First-principles data

r2SCAN+U run on Li4Mg2Mn2Sc3AlO12 (C2) finished: density ρ = 3.85 g/cc, energy above the lowest-energy combination of other phases = 40 meV per atom
r2SCAN run on ScHfO3F (P21/c) finished: V/N = 11.5 Å³/atom